{"formula": "m-hafnium(IV) oxide", "case": "S–Sc complex (S_O–Sc_Hf)", "xc": "r2SCAN meta-GGA", "remark": "a level of S_O–Sc_Hf may be missing", "metastable trap level Et − Ev (+4/+3) [eV]": 0.09, "metastable trap level Et − Ev (+3/+2) [eV]": 1.18, "metastable trap level Et − Ev (+2/+1) [eV]": 0.63, "metastable trap level Et − Ev (+1/0) [eV]": 1.96, "metastable trap level Et − Ev (0/-1) [eV]": 1.15}